DFT results

Compound & System & Theory & Remark & Result \\
\hline
amorphous InGaZnO$_{4}$ & O atom (neighbours Ga at 1.89 Å (which has 4 O), Ga at 2.05 Å (5 O), In at 2.32 Å (5 O), In at 2.35 Å (5 O); 2.8 Å from the defect) at an O vacancy (charge 0; the missing O was bonded to 3 In and 1 Zn; nearest metals Zn at 1.6 Å, In at 1.6 Å, In at 2.3 Å, In at 2.5 Å and Ga at 3.6 Å), broadening of 1 eV, energy axis shifted so the ZnO peak matches experiment & r2SCAN with half a core hole & such values missed their lab check; a learned potential made the glass & O K-edge onset energy (σ = 0.25 Mb) 531.37 eV; O K-edge absorption centroid position in the 528–548 eV window 538.66 eV; O K-edge NEXAFS peak position (1st of 2) 535.1 eV; energy of the 2nd of 2 maxima in the oxygen K-edge X-ray absorption spectrum 538.9 eV \\
gas-phase dissociative ionization e⁻ + Cu(OEt) → Cu + OEt⁺ (rearranged) + 2 e⁻ & - & r2SCAN-D4//ωB97X-D3(BJ) & not checked against measurements & thermodynamic energy threshold E$_{thr}$ at 0 K 8.93 eV \\